Calculated properties

| crystal | space group | functional | result |
|---|---|---|---|
| Ni2AuZn8 | C2/m | r2SCAN | interband ε2 (3 eV) 13; interband ε2 (5 eV) 5.2 |
| Ba3Mg2Ag2Au4 | P-3m1 | r2SCAN | interband ε2 (0.5 eV) 44; interband ε2 (0.75 eV) 25; interband ε2 (1 eV) 27; interband ε2 (1.25 eV) 22; interband ε2 (1.5 eV) 21; interband ε2 (2 eV) 16 |